First-principles data

KAgNi2F6 (Pmn21, no. 31) by r²SCAN+U → magnetic moment per atom 0.00 μB/atom
LaBi2O4I (P4/mmm) by DFT (r2SCAN) → magnetic moment per atom 0.00 μB/atom
MgBeB2C (Pnma) by DFT (PBE) → magnetic moment per atom 0.00 μB/atom
LaCrOSe (P4/nmm, no. 129) by DFT (r2SCAN) → magnetic moment per atom 0.00 μB/atom
Mn3Cu3GeP2 (P-62m, no. 189) by DFT (r2SCAN) → magnetic moment per atom 0.00 μB/atom
CsCdSb (P63/mmc, no. 194) by HSEsol → magnetic moment per atom 0.00 μB/atom
K2Mn2FeS4 (Ccce, no. 68) by DFT (PBE) → magnetic moment per atom 0.00 μB/atom
FePtGe (F-43m, no. 216) by DFT (r2SCAN) → magnetic moment per atom 1.28 μB/atom
LaBiO2Te (I4mm) by r²SCAN+D4 → magnetic moment per atom 0.00 μB/atom
Li4BO2I3 (C2, no. 5) by DFT (PBE) → magnetic moment per atom 0.00 μB/atom
Cd3Si13P12Cl10 (P31m) by r²SCAN+rVV10 → magnetic moment per atom 0.00 μB/atom
NaSrTiRuO6 (I-4, no. 82) by r²SCAN+rVV10 → magnetic moment per atom 0.00 μB/atom